Calculated properties

DD-RSH-CAM+SOC predicts that calcium metaantimonate in C2/m has a computed band gap E_g of 5.3 eV. In the lab, CaSb2O6 (layered structure, P-31m) shows a band gap of 3.6 eV.
r2SCAN+rVV10 predicts that ScZrTaO6 in P42nm (-2.4% isotropic strain within the (001) plane) has a computed band gap E_g of 3.9 eV.